DFT results

Crystal  Space group  Method  E_mix (ref. Cs2SnCl6 and Cs2SnBr6, both Fm-3m) [meV/atom]
Cs2SnBr4Cl2  I4/mmm  DFT-r2SCAN  4.153
Cs2SnBr5Cl  I4mm  DFT-r2SCAN  2.489